Formula & Space group & Case & Theory & Result \\
\hline
CuAsS & - & (001)-oriented film, ~11 Å thick & PBEsol & a-axis lattice constant 3.755 angstrom; lattice constant b 11.25 angstrom; average distance from each atom to its closest neighbor 2.214 angstrom; distance between the outermost atomic planes 9.741 angstrom \\
PtCu2 & P-3m1 & Fe substituting for Pt, 1 in 9 & PBE & a-axis lattice constant 2.683 angstrom; c-axis length 6.400 angstrom; average bond length at the dopant site (12 nearest neighbors) 2.661 angstrom; change in cell volume per atom -1.023 % \\